Computed values

* Tl3Y3NpSe8 [R-3m]: r2SCAN+rVV10 hole eff. mass (ab plane) 0.59 m₀, hole effective mass along [001] 0.21 m₀